Within HSE12s, a (100)-oriented Cr4 Ru1 surface (I4/m, #87) (9.6 Å film) is found to have an electronic density of states near the Fermi level (within about 0.2 eV) of 0.663 states/eV per atom.

Within LDA, a (100) surface slab of Ga1 Pd2 Y1 (about 7 Å thick, with Si for the outermost Ga) (remark: doubtful: the average over energy may be far from the value at the Fermi level itself, and can even change the other way) is found to have an electronic density of states near the Fermi level (within about 0.2 eV) of 0.719 states/eV per atom.

A (101) surface slab of Au1 Ca4 Pt1 (about 12 Å thick ({111} on the underlying cubic axes)) was studied in r2SCAN, where its electronic density of states near the Fermi level (within about 0.2 eV) equals 0.326 states/eV per atom.

Ga2 Mo1 Ti2 (P4/mbm, #127) was studied in HSE06, where its electronic density of states near the Fermi level (within about 0.2 eV) equals 0.478 states/eV per atom.

a (111)-oriented B1 Nb2 Ru6 surface (Fm-3m, #225) (4.5 Å film) was studied in r2SCAN, where its electronic density of states near the Fermi level (within about 0.2 eV) equals 1.275 states/eV per atom.

Within BEEF-vdW, a (010)-oriented Al1 O4 W1 surface (P2<sub>1</sub>/c, #14) (9.0 Å film) is found to have an electronic density of states near the Fermi level (within about 0.2 eV) of 0.426 states/eV per atom.

Ag1 Al6 Cu2 Ni1 (Cm, #8) was studied in LDA, where its electronic density of states near the Fermi level (within about 0.2 eV) equals 0.263 states/eV per atom.

a (110)-oriented Al4 Cu5 surface (I4/mmm, #139) (22.2 Å film) was studied in r2SCAN+rVV10 (remark: doubtful), where its electronic density of states near the Fermi level (within about 0.2 eV) equals 0.285 states/eV per atom.